Computed values

## Ba2Zn3In4Al (P-4m2, no. 115)
r2SCAN results
reflectance (λ = 450 nm): 58 %
reflectance (λ = 550 nm): 54 %
reflectance (λ = 633 nm): 57 %
reflectance (λ = 650 nm): 57 %

## ordered ZrAs0.5P0.5 (R3m, no. 160)
r2SCAN results
reflectance (λ = 450 nm): 44 %
reflectance (λ = 550 nm): 50 %
reflectance (λ = 633 nm): 50 %
reflectance (λ = 650 nm): 50 %

## URu2Rh (P4/mmm, no. 123)
r2SCAN results
reflectance (λ = 450 nm): 63 %
reflectance (λ = 550 nm): 61 %
reflectance (λ = 633 nm): 65 %
reflectance (λ = 650 nm): 65 %

## Ta2AuAl3 (P6_3/mmc, no. 194)
r2SCAN results
reflectance (λ = 450 nm): 51 %
reflectance (λ = 550 nm): 54 %
reflectance (λ = 633 nm): 51 %
reflectance (λ = 650 nm): 50 %

## LaNi5Ge3 (Cmcm, no. 63)
r2SCAN results
reflectance (λ = 450 nm): 45 %
reflectance (λ = 550 nm): 52 %
reflectance (λ = 633 nm): 56 %
reflectance (λ = 650 nm): 57 %

## V4SnSiC2 (P-6m2)
r2SCAN results
reflectance (λ = 450 nm): 45 %
reflectance (λ = 550 nm): 51 %
reflectance (λ = 633 nm): 51 %
reflectance (λ = 650 nm): 51 %

## Nb5Rh6Cu (Immm, no. 71)
r2SCAN results
reflectance (λ = 450 nm): 59 %
reflectance (λ = 550 nm): 59 %
reflectance (λ = 633 nm): 61 %
reflectance (λ = 650 nm): 62 %

## Y2Ir3Ge (P6_3/mmc, no. 194)
r2SCAN results
reflectance (λ = 450 nm): 55 %
reflectance (λ = 550 nm): 50 %
reflectance (λ = 633 nm): 48 %
reflectance (λ = 650 nm): 49 %